At the DFT (LDA) level, V2Cr3 (I4/mmm) (under biaxial strain of -1% in the (110) plane) shows an electronic density of states near the Fermi level (within about 0.2 eV) of 0.613 states/eV per atom, a total energy per atom referenced to zero strain of 2.784 meV/atom and a half-trace of the in-plane stress tensor (compression negative) of -3.807 GPa.
According to r2SCAN+rVV10, Hf3Se4Te2 (P-3m1) has an electronic density of states near the Fermi level (within about 0.2 eV) of 0.126 states/eV per atom.
At the DFT (LDA) level, HfCu2Si2 (I4/mmm) shows an electronic density of states near the Fermi level (within about 0.2 eV) of 0.268 states/eV per atom.
At the v2-sregTM level, CoAuIn3 (P3m1) (3 GPa) shows an electronic density of states near the Fermi level (within about 0.2 eV) of 0.344 states/eV per atom.
According to DFT-HSE06, Hf2CrN (R-3m) has an electronic density of states near the Fermi level (within about 0.2 eV) of 0.325 states/eV per atom, a spin polarization near the Fermi level of 0.86 % and a highest spin moment of any atom of 4.211 μB.
According to GAM, TaRhAl (Imma) (on the lattice of TaCuAl) has an electronic density of states near the Fermi level (within about 0.2 eV) of 0.994 states/eV per atom.
According to LDA (VWN), NbNiSi2 (P4/nmm) has an electronic density of states near the Fermi level (within about 0.2 eV) of 0.728 states/eV per atom and a highest spin moment of any atom of 0.000 μB.
According to SCAN, niobium diphosphide (P6/mmm) has an electronic density of states near the Fermi level (within about 0.2 eV) of 0.605 states/eV per atom and a mean Fermi velocity ⟨v_F⟩ of 6.971 10⁵ m/s.
According to rVV10, hafnium ditelluride (P6_3mc) (under biaxial strain of +1% in the (0001) plane) has an electronic density of states near the Fermi level (within about 0.2 eV) of 0.259 states/eV per atom, a total energy per atom referenced to zero strain of 1.640 meV/atom and a half-trace of the in-plane stress tensor (compression negative) of 0.793 GPa.
At the DFT-r2SCAN level, Ti (P6/mmm) (-0.75% uniaxial strain along [0001]) shows an electronic density of states near the Fermi level (within about 0.2 eV) of 0.834 states/eV per atom, a mean Fermi velocity ⟨v_F⟩ of 2.188 10⁵ m/s, a total energy per atom referenced to zero strain of 0.718 meV/atom and a longitudinal stress in uniaxial tension (+) or compression (−) of -1.930 GPa.
At the HSEsol+SOC level, Hf2V3Co (R-3m) shows an electronic density of states near the Fermi level (within about 0.2 eV) of 0.326 states/eV per atom.
At the DFT-PBEsol level, ZrVAu (P4/nmm) (2.5 GPa) shows an electronic density of states near the Fermi level (within about 0.2 eV) of 1.032 states/eV per atom.
At the MS-B86bl level, Be2Nb (P6/mmm) shows an electronic density of states near the Fermi level (within about 0.2 eV) of 0.365 states/eV per atom and a mean Fermi velocity ⟨v_F⟩ of 4.899 10⁵ m/s.
At the DFT-r2SCAN level, gallium monoxide (P6_3mc) shows an electronic density of states near the Fermi level (within about 0.2 eV) of 0.348 states/eV per atom, a mean Fermi velocity ⟨v_F⟩ of 5.496 10⁵ m/s and an energy relative to the Immm phase of 634.5 meV/atom.
At the DFT-PBEsol level, TiAl2Si (I-4m2) (on the lattice of ZrAl2Si) shows an electronic density of states near the Fermi level (within about 0.2 eV) of 0.309 states/eV per atom, a mean Fermi velocity ⟨v_F⟩ of 2.874 10⁵ m/s, a Drude plasma frequency for light polarized in the basal plane of 2.418 eV and an ab-plane ρ × λ of 30.01 10⁻¹⁶ Ω m².
According to optB88-vdW, HfTi3CN (Amm2) has an electronic density of states near the Fermi level (within about 0.2 eV) of 0.604 states/eV per atom.
At the LDA (VWN) level, PdAuNiSn2 (P3m1) (under biaxial strain of +0.5% in the (10-10) plane) shows an electronic density of states near the Fermi level (within about 0.2 eV) of 0.413 states/eV per atom.
At the DFT-PBEsol level, La6Cu3Ni (Amm2) (+1% uniaxial strain along [010]) shows an electronic density of states near the Fermi level (within about 0.2 eV) of 1.101 states/eV per atom, a total energy per atom referenced to zero strain of 0.412 meV/atom and a longitudinal stress in uniaxial tension (+) or compression (−) of 0.521 GPa.
At the LAK level, Pd2Fe7 (P-31m) (lattice parameters set to Co2Fe7 values) shows an electronic density of states near the Fermi level (within about 0.2 eV) of 0.594 states/eV per atom, a spin polarization near the Fermi level of -68.06 % and a highest spin moment of any atom of 2.666 μB.
According to DFT-r2SCAN, SrAu5Zn (I-4m2) (remark: doubtful) has an electronic density of states near the Fermi level (within about 0.2 eV) of 0.353 states/eV per atom.
According to DFT-r2SCAN, Sc3PtGa2Al3 (P-62m) has an electronic density of states near the Fermi level (within about 0.2 eV) of 0.238 states/eV per atom.
According to rSCAN, BaMnSi (P4/nmm) has an electronic density of states near the Fermi level (within about 0.2 eV) of 0.730 states/eV per atom, a spin polarization near the Fermi level of -22.51 % and a highest spin moment of any atom of 3.720 μB.
At the rSCAN level, TaAgCo2 (P4/mmm) (lattice parameters set to TaAgAl2 values) shows an electronic density of states near the Fermi level (within about 0.2 eV) of 0.916 states/eV per atom and a mean Fermi velocity ⟨v_F⟩ of 3.942 10⁵ m/s.
At the LDA+SOC level, PtPdAgMg (Pmmm) shows an electronic density of states near the Fermi level (within about 0.2 eV) of 0.428 states/eV per atom and a mean Fermi velocity ⟨v_F⟩ of 6.057 10⁵ m/s.